* RuAl (R-3m), neutral Ru vacancy defect, under -1.5% of biaxial strain in the (111) plane, 32-atom cell: PBEsol average outward breathing displacement of the defect's nearest neighbours -0.006 Å, largest displacement magnitude among host-lattice atoms 0.021 Å